Calculated properties

GGA-PBEsol run on Hf1 Mg1 Zn2 [No. 225], Ga(Zn), 1 out of 16 finished: substitution energy E_sub = -0.07 eV
MACE-MPA-0 (machine-learned potential) run on Mg6 Pt1 Rh2 [No. 164], Ni(Rh), 1 out of 8 finished: substitution energy E_sub = 1.02 eV
r²SCAN run on Ga8 Rh1 Sc2 [No. 65], Y(Sc), 1 out of 6 finished: substitution energy E_sub = -0.08 eV
r²SCAN run on Y4Sb3Bi [Pm-3m], As substituting for Bi, 1 in 4 finished: substitution energy E_sub = -1.25 eV
r²SCAN run on In2SiO5 [P-1], Ga substituting for In (site 4 of 4), 1 in 8 finished: substitution energy E_sub = -0.39 eV
r2SCAN+SOC run on VNi2Zn [P4/mmm], Cd substituting for Zn, 1 in 8 finished: substitution energy E_sub = 1.13 eV
vdW-DF3-opt2 run on VGa3 [I4/mmm], Hg substituting for Ga (site 2 of 2), 1 in 27 (remark: doubtful: it includes the strain energy of another functional's geometry) finished: substitution energy E_sub = 0.99 eV
PET-OMAD-S (machine-learned potential) run on Ba2 Ga4 Pd3 Sn1 [No. 21], Zn(Ga) (site 1 of 3), 1 out of 12 finished: substitution energy E_sub = 0.31 eV
PET-MAD-S 1.6 (machine-learned potential) run on Hf1 K2 Se4 Sn1 [No. 10], Sb(Sn), 1 out of 4 finished: substitution energy E_sub = 0.90 eV
MACE-MPA-0 (machine-learned potential) run on Ag1 In1 Se2 [No. 166], Zn(In), 1 out of 7 finished: substitution energy E_sub = 0.60 eV
AM05 run on S2 Se2 Sn1 Zr1 [No. 9], Al(Sn), 1 out of 4 (remark: doubtful: it includes the strain energy of another functional's geometry) finished: substitution energy E_sub = -0.54 eV
GGA-PBEsol run on Lu1 Rh1 Sn1 [No. 157], Pt(Rh) (next to 6 Lu and 3 Sn), 1 out of 9 finished: substitution energy E_sub = -0.80 eV